RhGa (space group Pm-3m), on the lattice of CoGa; optB86b-vdW; DOS near EF (about ±0.2 eV): 0.324 states/eV per atom; mean Fermi velocity ⟨vF⟩: 5.625 10⁵ m/s; unscreened plasma energy averaged over polarisation directions: 5.816 eV; ρ0λ averaged over transport directions: 12.87 10⁻¹⁶ Ω m²
SrCdAsI (space group R-3m); r2SCAN+rVV10; calculated minimum direct band gap: 1.073 eV